Simulation summary

With r2SCAN shifted to the HSE06 gap, we obtain for Ba$_{3}$Np$_{2}$O$_{7}$ (I4/mmm, No. 139) a n(0) of 2.01, a high-frequency dielectric constant of 4.05, a refractive index n (λ = 589 nm) of 2.07, an optical birefringence (λ → ∞) of 0.040, a birefringence Δn at 589 nm of 0.047 and a constringence of 21.

With r2SCAN+rVV10, we obtain for C$_{10}$H$_{10}$F$_{2}$O$_{4}$S$_{2}$ (P$\bar{1}$, No. 2) a single-crystal elastic constant C44 of 5.6 GPa, a single-crystal elastic constant C55 of 5.2 GPa, a single-crystal elastic constant C66 of 6.9 GPa, a single-crystal elastic constant C14 of -2.9 GPa, a single-crystal elastic constant C15 of 1.7 GPa and a single-crystal elastic constant C16 of -2.6 GPa.

Calculations on Li3PaGe2Se6 (C2/m) with r2SCAN meta-GGA yield an effective electron mass at 8° to the a direction of 29 m₀ and an effective electron mass in the b direction of 30 m₀.

Calculations on LaCrWO$_{6}$ (P$\bar{3}$1c, No. 163) with HSE06 hybrid DFT yield a computed E$_{gap}$ of 3.70 eV.

Calculations on CsMo$_{3}$Br$_{3}$Cl$_{4}$ (P$\bar{3}$1c, No. 163) with r2SCAN+U+rVV10 yield a number of electrons in occupied 3p states per Cl atom of 5.2 and an occupied Cl 3p band centre relative to the VBM of -4.08 eV.

With r2SCAN+rVV10, we obtain for TlMgNpCl$_{6}$ (P$\bar{3}$1c, No. 163) a shortest Mg–Cl distance of 2.51 Å, a shortest Np–Cl distance of 2.75 Å and a shortest Tl–Cl distance of 3.15 Å.

Calculations on Rb$_{2}$BaThO$_{4}$ (P2/m, No. 10) with r2SCAN meta-GGA yield a number of electrons in occupied 5f states per Th atom of 0.7, an occupied Th 5f band centre relative to the VBM of -1.01 eV, a number of electrons in occupied 2p states per O atom of 5.1 and an occupied O 2p band centre relative to the VBM of -1.27 eV.

With r2SCAN meta-GGA, we obtain for RhZn4Ga (C2/c) an ε$_{1}$ at 633 nm of 0.88 and an imaginary part of the dielectric constant at a wavelength of 633 nm of 29.

With r2SCAN meta-GGA, we obtain for Sr$_{6}$CaHf(BO$_{3}$)$_{6}$ (R$\bar{3}$, No. 148) a mean atoms-in-molecules (AIM) basin volume for Sr of 16.6 Å³, a mean atoms-in-molecules (AIM) basin volume for Ca of 11.8 Å³, a mean atoms-in-molecules (AIM) basin volume for Hf of 9.7 Å³, a mean atoms-in-molecules (AIM) basin volume for B of 1.6 Å³ and a mean atoms-in-molecules (AIM) basin volume for O of 15.4 Å³.

Calculations on Pt$_{2}$NiSn (I4/mmm, No. 139) with r2SCAN meta-GGA yield a reflectivity at 450 nm of 50 %, a reflectivity at 550 nm of 58 %, a reflectivity at 633 nm of 59 % and a reflectivity at 650 nm of 59 %.

With r2SCAN+U, we obtain for Ba2LaUO6 (I4/m) a net spin moment of 0.00 μB per atom.

Calculations on Ti5In4 (I4/mmm) with r2SCAN meta-GGA yield a plasma frequency of 2.21 eV, an RMS Fermi velocity of 2.66 ×10⁵ m/s, a resistivity–mean free path product (ρλ) of 29.4 ×10⁻¹⁶ Ω m², a ħω_p,min of 1.16 eV, a highest plasma frequency ω$_{p}$ in any direction of 3.47 eV and a ρλ product along the best axis of 12.8 ×10⁻¹⁶ Ω m².